Simulation summary

- Ba3 O6 Se1 in R-3, #148: rev-vdW-DF2 (remark: doubtful: it includes the strain energy of another functional's geometry) E_f -2.26 eV/atom
- Li2 Mg1 S1 Se3 Sn1 in P1, #1: optB88-vdW E_f -1.10 eV/atom
- SnGe8Pb3 in Pmm2: PBEsol E_f 0.18 eV/atom
- Mg5 S2 Se2 Te2 Zn1 in P1, #1: PBEsol E_f -1.03 eV/atom
- Ta3Mn in Cmmm: PET-OMat-S (machine-learned potential) E_f 0.00 eV/atom
- Ru1 Sr1 Zn1 in P-6m2, #187: vdW-DF E_f 0.01 eV/atom
- Ag2 Mg1 Zn1 in P4/mmm, #123: r²SCAN E_f -0.12 eV/atom
- Ge2BiSbS5 in R3m: r2SCAN+rVV10 E_f -0.29 eV/atom
- Au2 Cl2 Cs1 I1 in P21/m, #11: HSE06 E_f -0.76 eV/atom
- Ag2PbI4 in C2/m: rev-vdW-DF2 (remark: doubtful: it includes the strain energy of another functional's geometry) E_f -0.60 eV/atom
- Cd2 Se1 Te2 Zn1 in C222, #21: optPBE-vdW E_f -0.40 eV/atom
- Ge1 In4 S2 Sn1 in I-4, #82: PET-OMAD-S+D3(BJ) (machine-learned potential) E_f -0.20 eV/atom
- B1 Ga1 In1 P3 in P63mc, #186: PET-MAD-S 1.6 (machine-learned potential) E_f -0.12 eV/atom
- Ge1 Mg2 P4 Sn1 in I-4, #82: optB88-vdW (remark: doubtful: it includes the strain energy of another functional's geometry) E_f -0.33 eV/atom
- Pt1 S4 Se2 Zr2 in P3m1, #156: r2SCAN+D3(BJ) E_f -1.35 eV/atom
- S1 Sb1 Se2 Zn1 in P-1, #2: MACE-MPA-0+D3(BJ) (machine-learned potential) E_f -0.19 eV/atom
- In1 Sc1 Y1 in P4/nmm, #129: AM05 (remark: doubtful: it includes the strain energy of another functional's geometry) E_f -0.36 eV/atom
- In4Ga2P5As in P3m1: HSE06 (remark: doubtful: it includes the strain energy of another functional's geometry) E_f -0.35 eV/atom
- Li2 P2 Pb1 Sr1 in P-3m1, #164: SevenNet-l3i5 (machine-learned potential) E_f -0.66 eV/atom
- Ag1 Nb1 Pt1 Rh1 in I-4m2, #119: LDA E_f -0.35 eV/atom
- Mo9 Ta1 Ti2 in Immm, #71: PBEsol E_f -0.14 eV/atom
- Cs1 I6 Sb1 in R-3m, #166: rSCAN (remark: doubtful: it includes the strain energy of another functional's geometry) E_f -0.73 eV/atom
- Cu2 Pt1 Ru3 Sc3 Zr3 in Imm2, #44: r²SCAN E_f -0.62 eV/atom
- Ga3 Y2 Zn1 in P3m1, #156: PET-OMAD-S (machine-learned potential) E_f -0.67 eV/atom
- I1 O6 Rb1 Sr2 in R-3, #148: SevenNet-l3i5 (machine-learned potential) E_f -1.74 eV/atom
- Fe1 K1 O6 Y2 in R-3, #148: r²SCAN E_f -2.54 eV/atom
- BaAgAuGa2 in Imm2: LDA E_f -0.47 eV/atom
- PdPt2Te6 in R-3: PBEsol E_f -0.40 eV/atom
- Ge1 Si3 in C2/m, #12: r2SCAN+SOC E_f 0.02 eV/atom
- K3 Nb1 O9 Ta2 in P-3m1, #164: r²SCAN E_f -2.87 eV/atom
- Mo1 Si2 V1 in Pmm2, #25: LDA (remark: doubtful: it includes the strain energy of another functional's geometry) E_f -0.33 eV/atom
- CsAlSe3 in Cc: PET-OMAD-S (machine-learned potential) E_f -0.90 eV/atom